At the LDA on r²SCAN+rVV10 geometries level, the short-circuited TaN(111)/Pca2_1-Hf₀.₅Zr₀.₅O₂(001)/TaN(111) heterostructure with each electrode terminated by its Ta plane (8 cation planes thick, ordered alloy, rock-salt TaN strained to the film, abrupt single-domain model, polarization relative to cubic fluorite, 1/2 O removed per outermost cation at the top interface, polarized away from the top interface) (remark: not checked against measurements; an electrode reconstructed) shows an out-of-plane electric field in the film (negative if it opposes the polarization) of 3.0 MV/cm. At the LDA on r²SCAN+rVV10 geometries level, a wurtzite Al₀.₆₇Sc₀.₃₃N(0001) capacitor with short-circuited Mo(110) electrodes (8 cation planes thick, ordered alloy with zigzag chains of the rarer cation, bcc Mo strained to fit the film, abrupt single-domain model, with Nb in place of the metal of the electrode's first plane at its top interface, polarized toward the top interface) (remark: not checked against measurements) shows an out-of-plane electric field in the film (negative if it opposes the polarization) of 1.5 MV/cm. According to TASK on r²SCAN+rVV10 geometries, an MFM capacitor at V = 0 (film: Pca21 Hf₀.₅Zr₀.₅O₂ (001), both electrodes: W (110)) (bcc W strained to fit an ordered-alloy film of 8 cation layers, sharp interfaces, single domain, P defined relative to cubic fluorite, top-electrode interface with 100% Sc substitution in the outermost cation layer and 1/2 O removed per substituent, poled toward the top electrode) (remark: not checked against measurements; the film became distorted at an interface) has an out-of-plane electric field in the film (negative if it opposes the polarization) of -3.9 MV/cm. At the RPBE on r²SCAN+rVV10 geometries level, a short-circuited capacitor of wurtzite Al₀.₆₇Sc₀.₃₃N (0001) between a Pt(111) bottom electrode and a W(110) top electrode (8 cation planes thick, ordered alloy with zigzag chains of the rarer cation, fcc Pt and bcc W strained to fit the film, abrupt single-domain model, polarized toward the top interface) (remark: not checked against measurements; an electrode reconstructed) shows an out-of-plane electric field in the film (negative if it opposes the polarization) of -1.8 MV/cm. At the RPBE on r²SCAN+rVV10 geometries level, a short-circuited capacitor of tetragonal P4mm PbTiO₃ (001) between a SrO-terminated SrRuO₃(001) bottom electrode and a SrO-terminated SrMoO₃(001) top electrode (17 cation planes thick, ending in TiO2, cubic perovskite SrRuO3 and cubic perovskite SrMoO3 strained to fit the film, abrupt single-domain model, polarized away from the top interface, reached by spontaneous reversal from the opposite polarity) (remark: not checked against measurements; carriers spilled into the film in r2SCAN+rVV10, so barriers and fields reflect a pinned band edge, not the interface) shows an out-of-plane electric field in the film (negative if it opposes the polarization) of -2.9 MV/cm. According to PBEsol on r²SCAN+rVV10 geometries, a shorted capacitor of polar (Pca21) ZrO2 (111) between Ru(0001) electrodes (6 cation planes thick, hcp Ru strained to fit the film, abrupt single-domain model, polarization counted from cubic fluorite, with 1 O added for each outermost cation at its top interface, polarized toward the top interface) (remark: not checked against measurements) has an out-of-plane electric field in the film (negative if it opposes the polarization) of 2.9 MV/cm. At the TASK on r²SCAN+rVV10 geometries level, a wurtzite Al₀.₆₇Sc₀.₃₃N(0001) film sandwiched between Ti-terminated TiN(111) electrodes under short-circuit conditions (film 8 cation planes thick, ordered alloy, zigzag chains of the rarer cation, NaCl-structure TiN coherently strained to the film, abrupt single-domain model, W-substituted first metal plane of the top electrode, P toward the top interface) (remark: not checked against measurements; the electrode is strained by up to 5.6%; an electrode reconstructed) shows an out-of-plane electric field in the film (negative if it opposes the polarization) of 5.1 MV/cm. According to LDA on r²SCAN+rVV10 geometries, a shorted capacitor of tetragonal (P4mm) BaTiO₃ (001) on SrO-ended SrRuO₃(001) and under Ag(001) (thickness 17 cation planes, TiO₂ ending, SrRuO₃ (cubic perovskite) and Ag (fcc) strained to fit the film, abrupt monodomain, downward polarization) (remark: not checked against measurements; sensitive to spin; carriers spilled into the film in r2SCAN+rVV10, so barriers and fields reflect a pinned band edge, not the interface) has an out-of-plane electric field in the film (negative if it opposes the polarization) of 0.2 MV/cm. At the PBEsol on r²SCAN+rVV10 geometries level, the short-circuited TiN(111)/Pca2_1-Hf₀.₅Zr₀.₅O₂(001)/TiN(111) heterostructure with each electrode terminated by its Ti plane (cation-ordered alloy, 8 cation planes thick, rocksalt TiN coherently strained to the film, sharp interfaces, no domain walls, P with respect to cubic fluorite, oxygen excess of 1/2 per outermost cation at the upper interface, P toward that interface) (remark: not checked against measurements) shows an out-of-plane electric field in the film (negative if it opposes the polarization) of -1.6 MV/cm. At the r²SCAN+rVV10 level, FE Hf₀.₅Zr₀.₅O₂(111) (Pca2_1) between (111)-oriented platinum plates with no voltage across them (film thickness 10 cation planes, chemically ordered alloy, face-centered cubic platinum strained in-plane to match the film, atomically sharp interfaces, single-domain state, P measured from cubic fluorite) (remark: not checked against measurements; an electrode reconstructed) shows an out-of-plane electric field in the film (negative if it opposes the polarization) of -0.1 MV/cm. According to LDA on r²SCAN+rVV10 geometries, an MFM capacitor at V = 0 (film: Pca21 Hf₀.₅Zr₀.₅O₂ (001), both electrodes: Mo (110)) (8 cation planes thick, ordered alloy, bcc Mo strained to fit the film, abrupt single-domain model, polarization counted from cubic fluorite, with 1/2 O removed for each outermost cation at its top interface, polarized away from the top interface) (remark: not checked against measurements) has an out-of-plane electric field in the film (negative if it opposes the polarization) of 0.6 MV/cm. According to LDA on r²SCAN+rVV10 geometries, a shorted capacitor of tetragonal (P4mm) KNbO3 (001) between VN(001) electrodes (16 cation planes thick, ending in NbO2 below and KO above, rock-salt VN strained to fit the film, started as one domain, polarized toward the top interface, polarity named as it started) (remark: not checked against measurements; the film split into two opposed domains, so its polarization and field are only means; carriers spilled into the film in r2SCAN+rVV10, so barriers and fields reflect a pinned band edge, not the interface; rough, as the potential in the film isn't linear) has an out-of-plane electric field in the film (negative if it opposes the polarization) of -1.2 MV/cm. At the PBEsol on r²SCAN+rVV10 geometries level, (0001)-oriented wurtzite-type ZnO between Hf(0001) electrodes at zero bias (film of 8 cation planes, hcp Hf strained in-plane to the film, one polarization domain) (remark: not checked against measurements; an interface reacted; sensitive to the k-mesh; a band edge is near the Fermi level in r2SCAN+rVV10, so carriers may spill into the film) shows an out-of-plane electric field in the film (negative if it opposes the polarization) of 1.2 MV/cm. According to LDA on r²SCAN+rVV10 geometries, a shorted capacitor of wurtzite Al0.67Sc0.33N (0001) between W(110) electrodes (8 cation planes thick, ordered alloy with zigzag chains of the rarer cation, bcc W strained to fit the film, abrupt single-domain model, with 1 N added for each outermost cation at its top interface, polarized toward the top interface) (remark: not checked against measurements) has an out-of-plane electric field in the film (negative if it opposes the polarization) of 4.8 MV/cm. At the PBEsol on r²SCAN+rVV10 geometries level, the Pt(110)/P21/c-HfO₂(001)/Pt(110) heterostructure in short circuit (8-cation-layer film on the polar-phase lattice, 2-fold axis a parallel to the polar phase's long axis, fcc Pt coherently strained to the film, sharp interfaces, monodomain) (remark: not checked against measurements; the electrode is strained by up to 6.2%; an electrode reconstructed) shows an out-of-plane electric field in the film (magnitude) of 0.0 MV/cm. According to RPBE on r²SCAN+rVV10 geometries, an MFM capacitor at V = 0 (film: Pca21 Hf₀.₅Zr₀.₅O₂ (001), both electrodes: Cu (111)) (film thickness 8 cation planes, chemically ordered alloy, face-centered cubic copper strained in-plane to match the film, atomically sharp interfaces, single-domain state, P measured from cubic fluorite) (remark: not checked against measurements) has an out-of-plane electric field in the film (negative if it opposes the polarization) of 4.8 MV/cm. At the RPBE on r²SCAN+rVV10 geometries level, a shorted capacitor of polar (Pca21) Hf0.5Zr0.5O2 (001) on Ti-ended TiN(111) and under Au(111) (8 cation planes thick, ordered alloy, rock-salt TiN and fcc Au strained to fit the film, abrupt single-domain model, polarization counted from cubic fluorite, polarized toward the top interface) (remark: not checked against measurements; an electrode reconstructed) shows an out-of-plane electric field in the film (negative if it opposes the polarization) of 11.9 MV/cm. At the TASK on r²SCAN+rVV10 geometries level, a shorted capacitor of tetragonal (P4mm) PbTiO3 (001) between Ru-ended RuAl(001) electrodes (16 cation planes thick, ending in TiO2 below and PbO above, CsCl-type RuAl strained to fit the film, abrupt single-domain model, polarized away from the top interface) (remark: not checked against measurements; the electrode is strained by up to 8.0%; carriers spilled into the film in r2SCAN+rVV10, so barriers and fields reflect a pinned band edge, not the interface) shows an out-of-plane electric field in the film (negative if it opposes the polarization) of -2.0 MV/cm. At the RPBE on r²SCAN+rVV10 geometries level, an MFM capacitor at V = 0 (film: Pca21 HfO₂ (001), both electrodes: W (110)) (8 cation planes thick, bcc W strained to fit the film, abrupt single-domain model, polarization counted from cubic fluorite, with 1/2 N added for each outermost cation at its top interface, polarized away from the top interface) (remark: not checked against measurements) shows an out-of-plane electric field in the film (negative if it opposes the polarization) of 2.2 MV/cm. According to LDA on r²SCAN+rVV10 geometries, the short-circuited TiN(111)/Pca2_1-ZrO₂(001)/TiN(111) heterostructure with each electrode terminated by its Ti plane (8 cation planes thick, rock-salt TiN strained to fit the film, abrupt single-domain model, polarization counted from cubic fluorite, with 1/2 F added for each outermost cation at its top interface, polarized toward the top interface) (remark: not checked against measurements) has an out-of-plane electric field in the film (negative if it opposes the polarization) of -0.1 MV/cm. At the LDA on r²SCAN+rVV10 geometries level, a short-circuited TiC(001)/PbZr₀.₅Ti₀.₅O₃(001)/TiC(001) heterostructure with PbZr₀.₅Ti₀.₅O₃ in the tetragonal P4mm phase (16 cation planes thick, ending in (Zr,Ti)O2 below and PbO above, ordered alloy, rock-salt TiC strained to fit the film, abrupt single-domain model, polarized away from the top interface) (remark: not checked against measurements; the electrode is strained by up to 7.7%; carriers spilled into the film in r2SCAN+rVV10, so barriers and fields reflect a pinned band edge, not the interface) shows an out-of-plane electric field in the film (negative if it opposes the polarization) of -4.5 MV/cm. At the TASK on r²SCAN+rVV10 geometries level, a shorted capacitor of polar (Pca21) Hf0.5Zr0.5O2 (001) on Ti-ended TiN(111) and under Ta-ended TaN(111) (8 cation planes thick, ordered alloy, rock-salt TiN and rock-salt TaN strained to fit the film, abrupt single-domain model, polarization counted from cubic fluorite, polarized toward the top interface) (remark: not checked against measurements) shows an out-of-plane electric field in the film (negative if it opposes the polarization) of 5.0 MV/cm. According to PBEsol on r²SCAN+rVV10 geometries, the short-circuited RuO₂(100)/Pca2_1-Hf₀.₅Zr₀.₅O₂(001)/RuO₂(100) heterostructure with each electrode terminated by its O plane (8 cation planes thick, ordered alloy, rutile RuO2 strained to fit the film, abrupt single-domain model, polarization counted from cubic fluorite, with 1/2 O removed and 1/2 F added for each outermost cation at its top interface, polarized away from the top interface) (remark: not checked against measurements; sensitive to spin) has an out-of-plane electric field in the film (negative if it opposes the polarization) of -5.8 MV/cm. At the self-consistent HSE06 on r²SCAN+rVV10 geometries level, a P4mm BaTiO₃(001) slab between two NiO₂-terminated LaNiO₃(001) electrodes held at the same potential (abrupt interfaces, cubic-phase perovskite LaNiO₃ strained to match a single-domain, BaO-terminated film of 17 cation planes) (remark: not checked against measurements; sensitive to spin; a band edge is near the Fermi level in r2SCAN+rVV10, so carriers may spill into the film; a hybrid is unreliable in the metal) shows an out-of-plane electric field in the film (negative if it opposes the polarization) of -3.5 MV/cm. According to PBEsol on r²SCAN+rVV10 geometries, (0001)-oriented wurtzite-type Al₀.₆₇Sc₀.₃₃N between Co(0001) electrodes at zero bias (8 cation planes across the film, ordered cation sublattice with zigzag chains of the minority species, film's in-plane lattice imposed on hcp Co, abrupt interfaces and a single domain assumed) (remark: not checked against measurements; an electrode reconstructed) has an out-of-plane electric field in the film (negative if it opposes the polarization) of 0.4 MV/cm. At the PBEsol on r²SCAN+rVV10 geometries level, an MFM capacitor at V = 0 (film: Pca21 HfO₂ (001), both electrodes: Mo (110)) (8 cation planes thick, bcc Mo strained to fit the film, abrupt single-domain model, polarization counted from cubic fluorite, with 1 O added for each outermost cation at its top interface, polarized away from the top interface) (remark: not checked against measurements) shows an out-of-plane electric field in the film (negative if it opposes the polarization) of 0.3 MV/cm. According to r²SCAN+rVV10, FE Hf₀.₅Zr₀.₅O₂(111) (Pca2_1) between (111)-oriented iridium plates with no voltage across them (6 cation planes thick, ordered alloy, fcc Ir strained to fit the film, abrupt single-domain model, polarization counted from cubic fluorite, with 1/2 H added for each outermost cation at its top interface, polarized toward the top interface) (remark: not checked against measurements) has an out-of-plane electric field in the film (negative if it opposes the polarization) of -0.6 MV/cm. At the r²SCAN+rVV10 level, FE Hf₀.₅Zr₀.₅O₂(111) (Pca2_1) between (111)-oriented rhodium plates with no voltage across them (6 cation planes thick, ordered alloy, fcc Rh strained to fit the film, abrupt single-domain model, polarization counted from cubic fluorite, with 1/2 N added for each outermost cation at its top interface, polarized toward the top interface) (remark: not checked against measurements) shows an out-of-plane electric field in the film (negative if it opposes the polarization) of 1.6 MV/cm. According to r²SCAN+rVV10, a shorted capacitor of (0001)-oriented wurtzite-type GaN with (001)-oriented, RuO₂-terminated SrRuO₃ electrodes (8 cation monolayers thick, cubic perovskite SrRuO₃ strained to fit the film, single domain) (remark: not checked against measurements; an electrode reconstructed; an interface reacted) has an out-of-plane electric field in the film (negative if it opposes the polarization) of -6.8 MV/cm. According to r²SCAN+rVV10, a shorted capacitor of polar (Pca21) Hf0.5Zr0.5O2 (001) between Nb(001) electrodes (8 cation planes thick, ordered alloy, bcc Nb strained to fit the film, abrupt single-domain model, polarization counted from cubic fluorite) (remark: not checked against measurements) has an out-of-plane electric field in the film (negative if it opposes the polarization) of -1.9 MV/cm. At the RPBE on r²SCAN+rVV10 geometries level, a shorted capacitor of polar (Pca21) HfO2 (001) between Ti-ended TiN(111) electrodes (8 cation planes thick, rock-salt TiN strained to fit the film, abrupt single-domain model, polarization counted from cubic fluorite, with 1 O added for each outermost cation at its top interface, polarized away from the top interface) (remark: not checked against measurements) shows an out-of-plane electric field in the film (negative if it opposes the polarization) of -1.3 MV/cm.